Computed values

GGA-PBEsol predicts that lead substituting for aluminum (site 2 of 2) in Zr8Al4CN3 (space group P-3m1) (1/12 substitution) has an electronic density of states near the Fermi level (within about 0.4 eV) of 0.383 states/eV per atom.